According to BEEF-vdW, a neutral vacant Zr site (VZr) in CuNiZr4 (P4/mcc) (24-atom simulation cell) has a DOS within ~0.4 eV of EF of 1.157 states/eV per atom.
At the LDA level, a Cd dopant on an In site (CdIn) in Au6In (P4/mmm) (substituted fraction x = 1/4) (remark: doubtful: it includes the strain energy of another functional's geometry) shows a substitution energy of 0.09 eV.
At the HSE06 level, SrRuTeO6 (P312) shows a unit-cell parameter a of 5.219 angstrom and a lattice constant c of 5.381 angstrom.
At the PET-OMat-S (machine-learned potential) level, HgSb2 (110) (I4_1/amd) (film 4.1 angstroms in thickness) shows an E_surf of 0.04 J m⁻².
According to PBEsol, C2In2TaTi3 (11-20) (P3m1) (film 4.7 angstroms in thickness) has a WF of 3.88 eV.
According to PET-OMat-S (machine-learned potential), a neutral Li vacancy in LiCuAl2Se4 (I-4) (64-atom cell, from the pure elements) has an E_form of 2.00 eV.
According to N12, HfZr2 (P6/mmm) has a DOS within ~0.4 eV of EF of 0.909 states/eV per atom.
According to r2SCAN, Cu5Ru (C2/m) has a cell volume per atom of 11.9 Å^3/atom.